At the HSE06 hybrid DFT level, Na<sub>18</sub>MnV<sub>5</sub>Cl<sub>36</sub> [P2] shows a cell volume per atom of 26 Å3/atom. According to r2SCAN meta-GGA, MgSi2C2 [R-3m] has a cell volume per atom of 11 Å3/atom. According to r2SCAN meta-GGA, Zr<sub>15</sub>WO<sub>9</sub>N<sub>16</sub> [R3] has a cell volume per atom of 13 Å3/atom. According to r2SCAN meta-GGA, Cu<sub>4</sub>TaW<sub>3</sub>O<sub>16</sub> [P1] has a cell volume per atom of 11 Å3/atom.